compound  system  functional  remark  result
α-cristobalite SiO$_2$(101) surface with a single-silanol density of 4.9 nm⁻²  reaction O-SiMe3* + O → O-SiMe2(CH2)* + OH (hydrogen abstraction by a radical; following O-H* + SiMe3(NMe2) → O-SiMe3* + HNMe2; the grafted Si is bonded to one O of the surface), cell cross-section 1.63 nm² parallel to the surface  rev-vdW-DF2//r²SCAN+rVV10  not checked against measurements; its electronic state is in doubt  energy of the adsorbed products relative to the separated reactants, before desorption -0.32 eV; energy needed to release the adsorbed product into the gas phase 0.18 eV
Al substituting for Ru at the Σ9 (221)[1-10] symmetric tilt grain boundary in CsCl-type RuAl  3.75 solute atoms per nm²  PBEsol + Landauer transport  the same calculation in r2SCAN missed its lab check on pure metals' clean boundaries; may not be converged  segregation-induced change in GB specific resistance 0.957 fΩ m²; ASR (area-specific resistance) 1.78 fΩ m²; average electron reflection coefficient 71.0 %; Landauer G/A 0.3998 ×10¹⁵ S/m²
cyclic adsorbate cyclo[CCH(O)CH$_2$CH$_2$CCHCH$_2$CH$_2$] on a Ru(0001) slab  -  rev-vdW-DF2  -  closest O(ads)–Ru(surf) contact 1.96 Å; closest C(ads)–Ru(surf) contact 2.08 Å; closest H(ads)–Ru(surf) contact 1.89 Å; length of the O–C bond in the adsorbed state 1.42 Å; length of the longest C-C bond within the adsorbed species 1.55 Å; length of the C–H bond in the adsorbed state 1.16 Å
a-InGaZnO$_4$ at a low density of 4.75 g/cm³  O atom (neighbours Ga at 1.92 Å (which has 4 O), In at 2.04 Å (5 O), In at 2.08 Å (4 O); 2.49 Å from the defect) at an O vacancy holding one H (charge -1; as H on metal; the missing O was bonded to 1 In, 1 Ga and 2 Zn; nearest metals Zn at 1.7 Å, Ga at 2.0 Å, Zn at 2.3 Å, In at 2.5 Å and Zn at 3.2 Å)  HSE06 ΔSCF on r²SCAN geometries  not checked against measurements; a learned potential made the glass; it may ionize in a larger cell; metals trap two of the electrons, and in HSE06 such forms are almost never as stable as charge +1; without the cell's charged background, about 0.2 eV higher per unit of positive charge  E$_B$(O 1s) − ⟨E$_B$(O 1s, defect-free film)⟩ -0.25 eV
gas-phase reaction TaF4(NEt2) → TaF4 + NEt2  -  a collision-limit estimate on ωB97M(2)//PBE0-D3(BJ)  not checked against measurements  log10(k∞,max/s⁻¹) at 200 °C -20.8; log10(k∞,max/s⁻¹) at 300 °C -13.7; log10(k∞,max/s⁻¹) at 400 °C -8.7
V_O + N near the interface of a-HfO$_2$ on a-InGa$_3$Zn$_2$O$_8$  2.5 Å into the a-InGa$_3$Zn$_2$O$_8$ from interface 1  DFT-r2SCAN  one site in one model; includes a wider rearrangement of the stack; a lower structure may be missing; its depth differs with its charge; not checked against measurements  binding energy of N relative to a free N atom (positive if bound), Fermi level at the VBM of amorphous InGa$_3$Zn$_2$O$_8$ 5.37 eV; E$_b$(N) at E$_F$ = midgap of a-InGa$_3$Zn$_2$O$_8$ (vs. free N atom, E$_b$ > 0 means bound) 3.67 eV
amorphous HfO2 with 6.7 OH per nm²  reaction O-H* + TiCl4 → O-TiCl3* + HCl, 1.19 nm² cell  optB88-vdW//r²SCAN+rVV10  not checked against measurements; one patch of a glass that a learned potential made  reaction energy from the separated reactants to the adsorbed products -1.55 eV; reaction energy from the separated reactants to the separated products -1.27 eV; energy cost of desorbing the volatile by-product 0.28 eV
4H-CSi  defect pair of the Si vacancy and an As dopant on a Si site, 4H polytype, charge -2, spin 1/2, on the quasi-cubic site of Si and the quasi-cubic site of Si, about C1 symmetry, nucleus: C with 3 Si at 1.83 to 1.84 Å, with the most spin  r²SCAN on HSE06 geometries  -  spin density integrated over the atom's Voronoi cell 0.650 electrons
m-ZrO$_2$(-111) hydroxylated with 4.5 bridging OH nm⁻²  reaction [C4H8O]H* + Ru(EtCp)2 → [C4H8O]Ru(EtCp)* + EtCpH (Ru(EtCp)2 = bis(ethylcyclopentadienyl)ruthenium) at a full inhibitor layer of butanal (bound by butanal + H* → C4H9O*; 3.0 per nm²), 1.33 nm² slab cell, gas phase at 10 Pa  transition-state theory on optB88-vdW//r²SCAN+rVV10  not checked against measurements; from a constrained structure, not a true saddle; with estimated vibrations  Arrhenius activation energy E$_a$ with the adsorbed state as initial state, T = 250 °C 1.83 eV; log10(k/s⁻¹) from the adsorbed state at 250 °C -5.1; log10 of the reverse rate constant in s⁻¹ at 250 °C 10.2; log10 γ (γ = reaction probability per collision) at 250 °C -15.9
otherwise clean Si(001)-2×1 with an in-plane strain of +1.5%  reaction H* + H* → H2(g) (recombinative desorption) at the two atoms of one dimer (Si-H and Si-H), cell cross-section 2.44 nm² parallel to the surface  rev-vdW-DF2//r²SCAN+rVV10  not checked against measurements  E$_{rxn}$ to fully separated products 1.85 eV; energy of reaction to the adsorbed products (desorption not included) 1.79 eV; energy needed to release the adsorbed product into the gas phase 0.06 eV
a single Ir adatom on Co(0001) under 1.5% of biaxial compression  -  r²SCAN+rVV10  this method missed its lab check on metal adatoms  energy change on adsorbing an isolated atom on the surface (negative if bound) -5.776 eV
chlorine-passivated Ge(100)-2×1 surface with one chlorine atom on each dimer atom  etch step (*Ge)2(*GeCl)GeCl + H2O(g) → (*Ge)2GeCl(OH) + *GeHCl (H2O breaking the Ge-Ge dimer bond), computational cell spanning 1.28 nm² in the surface plane  rev-vdW-DF2//r²SCAN+rVV10  r2SCAN+rVV10 missed its lab check on barriers  forward barrier from the adsorbed state 1.21 eV; transition state energy E$_{TS}$ referenced to the free reactants 0.85 eV; energy barrier for the reverse reaction 0.24 eV; overall activation energy (maximum energy increase from any state to any subsequent state) 1.21 eV